DFT results

Within PBE0, a substitutional Al impurity at the Hf site complexed with a substitutional Ti impurity at the Hf site in monoclinic HfO₂ (P2₁/c) is found to have a binding energy Eb (positive = bound) for Al_Hf× + Ti_Hf× -> (Al_Hf–Ti_Hf)× of 0.16 eV, a binding energy Eb (positive = bound) for Al_Hf′ + Ti_Hf× -> (Al_Hf–Ti_Hf)′ of 0.13 eV, a binding energy Eb (positive = bound) for Al_Hf′ + Ti_Hf′ -> (Al_Hf–Ti_Hf)′′ of -0.12 eV and a binding energy Eb (positive = bound) for Al_Hf′ + Ti_Hf′′ -> (Al_Hf–Ti_Hf)′′′ of -0.20 eV.

Within DFT (r2SCAN), a substitutional La impurity at the Zr site complexed with a substitutional Mg impurity at the Zr site in baddeleyite (ZrO₂) (remark: the host may rearrange around La_Zr–Mg_Zr(0)) is found to have a binding energy Eb (positive = bound) for La_Zr× + Mg_Zr× -> (La_Zr–Mg_Zr)× of 1.14 eV.

A substitutional P impurity at the Si site complexed with a substitutional Zr impurity at the Si site in alpha-quartz SiO₂ was studied in hybrid DFT (HSE06), where its binding energy Eb (positive = bound) for EF at the VBM equals 0.41 eV, its binding energy Eb (positive = bound) for EF at midgap equals 0.41 eV and its binding energy Eb (positive = bound) for neutral pair from neutral constituents equals 0.52 eV.